Calculated properties

Calculations on interstitial Cl in amorphous In-Ga-Zn oxide (In:Ga:Zn = 5:1:3) (at a site where it rests at charge -1 as a chloride ion, with Cl bonded to Zn at 2.24 Å, Zn at 2.62 Å, In at 2.64 Å, Fermi level at the conduction band minimum, against ½Cl2) with HSE06 (relaxed in HSE06) (remark: a learned potential made the glass; not checked against measurements; one site in one model; includes a lasting rearrangement of the glass) yield a defect formation energy, q = -1 of -0.65 eV.
With r2SCAN, we obtain for interstitially incorporated Cd in amorphous InGaZnO$_4$ (total charge +2, sample mean over the set of cells) (remark: a learned potential made the glass) a QTAIM charge of Cd at the transition state of migration of 1.25 e, a N↑ − N↓ at the saddle point of migration of 0 Bohr magnetons, a closest-atom distance from Cd in the transition-state configuration for migration of 2.04 angstrom and a glass strain energy at the top of the migration barrier of 3.88 eV.
Calculations on a surface O atom (bonded to Si, and to Mo of the adsorbate; 0.4 Å below the adsorbate-free surface's top heavy atom) beside the adsorbed product of the step O-MoCl4* + N2H4 → O-MoCl3(NHNH2)* + HCl (earlier: MoCl5 binds at O-H and loses Cl as HCl) on α-cristobalite SiO$_2$ (101) with silanol number α$_{OH}$ = 4.9 nm⁻² (single silanols) (surface coverage 0.61 nm⁻²) with HSE06 ΔSCF on r2SCAN+rVV10 geometries (remark: its lab check passed, but had no case like this; the product may have lower forms) yield a BE(O 1s) relative to E$_{vac}$ of the surface prior to adsorption (single-line experimental calibration) of 537.46 eV and a ΔBE(O 1s) vs. the substrate peak of -0.49 eV.
Calculations on the bare (10$\bar{1}$0) face of AlN with PBEsol ΔSCF on r2SCAN+rVV10 geometries (remark: its lab check passed, but had no case like this) yield a bulk-like N 1s binding energy at about 4 Å depth (vacuum-level reference, calibrated using one measured line) of 401.35 eV.
With ωB97M-V/SMD//B3LYP-D4, we obtain for H$_2$F$_3$⁻-mediated Si–O bond scission in the SiO$_2$ model cluster Si(OH)$_3$-OSiH$_3$ in water (3 extra explicit H2O, [etchant] = 1 M, associative pathway) (remark: this method missed its lab check) an electronic part (gas phase) of the Gibbs activation barrier at 25 °C of -88.4 kJ mol⁻¹, a solvation contribution to the Gibbs free energy of activation (implicit solvent, 25 °C) of 63.5 kJ mol⁻¹, a ZPE contribution to ΔG‡ at 25 °C of 13.6 kJ mol⁻¹, a thermal contribution to the activation enthalpy (excluding zero-point energy) at 25 °C of -1.0 kJ mol⁻¹ and an entropy term (-TΔS) of the free energy barrier at 25 °C of 58.1 kJ mol⁻¹.
With ωB97M-V//ωB97X-D3(BJ), we obtain for the gas-phase dissociation MoCl4(OEt)⁻ → MoCl4 + OEt⁻ (remark: not checked against measurements) a dissociation energy at 0 K of 4.39 eV.
Calculations on a Sn–C defect pair (Sn$_{Si}$–C$_{i}$) in Si (charge +1, spin 1/2, about Cs symmetry, nucleus: C with 3 Si at 1.78 to 1.83 Å, part of the defect and with the most spin) with HSE06 (remark: sensitive to the k-mesh) yield a site spin magnetisation (Voronoi-cell integration) of 0.555 electrons, a s-orbital spin population in the atom's PAW sphere of 0.017 electrons and a PAW-sphere p spin population of the atom of 0.280 electrons.
With LAK on r2SCAN geometries, we obtain for an O atom (bonded to 3 In; 3.22 Å from the defect) at an O vacancy (charge 0; the missing O was bonded to 1 In and 2 Ga; nearest metals Ga at 1.2 Å, In at 1.9 Å, Ga at 2.1 Å, Ga at 3.3 Å and Zn at 3.4 Å) in a-InGaZnO (In:Ga:Zn = 2:1:2) (remark: such values missed their lab check; a learned potential made the glass; it may ionize in a larger cell) an electric quadrupole coupling constant C_Q of the O-17 nucleus of 4.28 MHz.